{"formula": "gas-phase ligand exchange SiCl4 + Al(N(CH3)2)3 → SiCl3N(CH3)2 + Al(N(CH3)2)2Cl", "xc": "transition-state theory with Eckart tunneling on PBE0-D3(BJ)//ωB97X-D3(BJ)", "remark": "not checked against measurements", "log₁₀ of the rate coefficient in cm³ molecule⁻¹ s⁻¹ at 100 °C in the high-pressure limit": -16.7, "log₁₀ of the rate coefficient in cm³ molecule⁻¹ s⁻¹ at 200 °C in the high-pressure limit": -16.4, "log₁₀ of the rate coefficient in cm³ molecule⁻¹ s⁻¹ at 300 °C in the high-pressure limit": -16.2, "log₁₀ of the rate coefficient in cm³ molecule⁻¹ s⁻¹ at 400 °C in the high-pressure limit": -16.0}
{"formula": "ionizing electron–As(SH) collision yielding SH⁺ + As + 2e in the gas phase", "xc": "CCSD(T)//ωB97X-D3(BJ)", "remark": "not checked against measurements", "reaction threshold energy from thermochemistry at 0 K [eV]": 12.68}
{"formula": "clean Cu(100) surface", "case": "reaction HfCl4 → HfCl3* + Cl* at a full inhibitor layer of (dimethylamino)trimethylsilane (bound by SiMe3(NMe2) → SiC5H14N* + ½ H2; 2.0 per nm²), less one molecule per cell,, 1.01 nm² cell", "xc": "r²SCAN+rVV10", "interatomic distance between the reacting hafnium and chlorine atoms at the transition state [angstrom]": 3.30, "interatomic distance between the reacting hafnium and copper atoms at the transition state [angstrom]": 3.03, "interatomic distance between the reacting chlorine and copper atoms at the transition state [angstrom]": 2.30}
{"formula": "adsorbate-free Si(100) with p(2×2) dimer buckling", "case": "reaction GeH4 → GeH3* + H*, 1.18 nm² cell, gas at 10 Pa", "xc": "transition-state theory on optB88-vdW//r²SCAN+rVV10", "remark": "r2SCAN+rVV10 missed its lab check on sticking probabilities; a lower path may exist", "log10 of the net rate per site in s⁻¹ at 150 °C, ignoring competing reactions": 2.3, "log10 of the net rate per site in s⁻¹ at 250 °C, ignoring competing reactions": 2.2, "log10 of the net rate per site in s⁻¹ at 350 °C, ignoring competing reactions": 2.1, "log10 of the net rate per site in s⁻¹ at 450 °C, ignoring competing reactions": 2.1}